Computed values

r²SCAN run on Zr4InSbN2 in P-6m2 finished: PDOS(EF) of zirconium 4d orbitals per eV per atom of Zr = 0.80, PDOS(EF) of indium 5s orbitals per eV per atom of In = 0.039, PDOS(EF) of indium 5p orbitals per eV per atom of In = 0.30, PDOS(EF) of antimony 5s orbitals per eV per atom of Sb = 0.019, PDOS(EF) of antimony 5p orbitals per eV per atom of Sb = 0.27, PDOS(EF) of nitrogen 2p orbitals per eV per atom of N = 0.070
r²SCAN run on Sr2Pt3In4 in P-62m finished: PDOS(EF) of strontium 4d orbitals per eV per atom of Sr = 0.35, PDOS(EF) of platinum 5d orbitals per eV per atom of Pt = 0.21, PDOS(EF) of indium 5s orbitals per eV per atom of In = 0.057, PDOS(EF) of indium 5p orbitals per eV per atom of In = 0.46